{"formula": "(MeCp)Ir(CHD)/HI/H2 thermal ALD process for Ir on Ir(111)", "case": "doses: 10 Pa for 2 s then 100 Pa for 10 s then 100 Pa for 10 s, with 5 s purges, chd: 1,3-cyclohexadiene", "xc": "a mean-field microkinetic model on r²SCAN+rVV10//rev-vdW-DF2 (worse than guessing on published processes)", "remark": "this model missed its lab check; the model has no sink for the precursor's carbon, so any that stays limits growth; no growth of Ir, with solid C favoured; that may be false, as this functional puts deposition too far uphill", "net Ir growth per cycle (100 °C) [atoms/nm²]": 0.00, "net Ir growth per cycle (200 °C) [atoms/nm²]": 0.00}
{"formula": "IrCl3/Si3H8 thermal ALD process for IrSi on Si-terminated IrSi(011) (b < a < c)", "case": "doses: 10 Pa for 2 s then 100 Pa for 10 s, with 5 s purges", "xc": "a mean-field microkinetic model on optB88-vdW//rev-vdW-DF2 (worse than guessing on published processes)", "remark": "this model missed its lab check; growth from the precursor alone may be false; some by-products' volatility is assumed; saturation is unsure, as dense layers rebuild the surface; unlimited, CVD-like growth from an endless supply of gas, off the film's composition", "net Ir growth per cycle (400 °C) [atoms/nm²]": 2100, "net Si growth per cycle (400 °C) [atoms/nm²]": 3400}